Computed values

We ran GGA-PBEsol on SnGeSSe in R3m and found that its lattice constant a is 3.982 Å and its lattice constant c is 19.91 Å.

When PbHfS3(010) surface in Pnma (t_film = 3.8 Å) is calculated with HSE06@PBE, the ionization energy is 7.05 eV.

We ran DFT-LDA on ordered ZrPtSi1.5Ge0.5 in Pmm2 and found that its mean distance from Ge to its 8 nearest neighbours is 2.704 Å.

We ran GGA-PBEsol on MoZn7 in Fm-3m and found that its lattice constant a is 7.674 Å.

When a two-dimensional crystal of ordered W0.5Mo0.5S1.25Se0.75 in Cm (layer count 2) is calculated with optB88-vdW (remark: doubtful), the ionization energy is 4.75 eV.

We ran r²SCAN on ordered Ge0.5Si0.5O2(100) surface in Cmmm (t_film = 12.1 Å) and found that its theoretical band gap is 3.62 eV.

We ran PET-OMat-S+D3(BJ) (machine-learned potential) on a sheet of Sb2S2BrI in Pmn21 (2 layers) and found that its cleavage energy is 0.47 J/m2.

When Pb3ZrSn2O9 in Amm2 is calculated with MACE-MPA-0 (machine-learned potential), the energy of formation is -1.89 eV/atom.